First-principles data

| compound | space group | system | functional | result |
|---|---|---|---|---|
| YInGaAlAs4 | Pm | - | LDA | V/N 25.8 Å^3/atom |
| NiAs-type ScTe | - | uniaxial strain ε = -2% along [11̄00] | PET-MAD-S 1.6 (machine-learned potential) | lowest zone-centre optic mode frequency (negative when imaginary) 119.3 cm-1 |
| AgAlTe2 | P42/m | - | vdW-DF3-opt1 | C13 4.33 GPa; C33 28.22 GPa; C44 1.49 GPa; isotropic Poisson ratio (VRH) 0.339 |
| Au1 In4 | Ccce, No. 68 | - | PBEsol+D3(BJ) | density of states within about 0.4 eV of the Fermi energy 0.396 states/eV per atom |
| Be1 Se2 Zn1 | Pmn2₁, No. 31 | - | PBEsol | theoretical E_gap 2.32 eV |
| B2 La1 Ni1 | Amm2, No. 38 | - | r²SCAN | density of states within about 0.4 eV of the Fermi energy 0.516 states/eV per atom; G_VRH 50.74 GPa; Hill Young's modulus EH 133.2 GPa; maximum zone-centre vibrational frequency of the computational cell 1013 cm-1; isotropic Poisson ratio (VRH) 0.312; aggregate compressional wave velocity VP 5.619 km/s |
| Cd1 Mg1 Pd3 Si1 | R3m, No. 160 | uniaxial strain ε = -1.6% along [11̄00] | MACE-MPA-0 (machine-learned potential) | lowest zone-centre optic mode frequency (negative when imaginary) -37.91 cm-1 |
| ScBiSe3 | P21/m | - | PBEsol | vt (polycrystal) 1.534 km/s; Debye temperature derived from elastic moduli 169.5 K |
| Sr2LaBiO6 | R-3 | - | HSE06 | lowest zone-centre optic mode frequency (negative when imaginary) 93.11 cm-1 |
| Ba1 Na4 P2 | R3̄m, No. 166 | using the Na₄RaP₂ cell parameters | HSE06 | theoretical direct gap Eg,dir 1.436 eV |
| As1 Nb1 Ni1 | P6̄2m, No. 189 | - | MACE-MPA-0 (machine-learned potential) | E_f -0.48 eV atom⁻¹ |
| Bi1 O2 P1 Pd2 Sc2 | P4mm, No. 99 | - | HSE06 | density of states within about 0.2 eV of the Fermi energy 0.349 states/eV per atom |
| Ca1 F6 Ge1 | R3̄m, No. 166 | - | SevenNet-0 (machine-learned potential) | E_f -2.92 eV atom⁻¹ |
| Au1 Ca4 | Pm3̄m, No. 221 | using the Ca₄Ni cell parameters | MS2 | density of states within about 0.2 eV of the Fermi energy 0.919 states/eV per atom |
| B1 Co2 In2 La1 | P4/mmm, No. 123 | - | PBEsol | density of states within about 0.2 eV of the Fermi energy 0.591 states/eV per atom; electron spin polarization in an energy window around EF 23.08 %; maximum site-projected spin moment 0.660 Bohr magnetons |
| Mn1 Ni7 | Fm3̄m, No. 225 | - | HSE06 | V/N 11.3 Å^3/atom |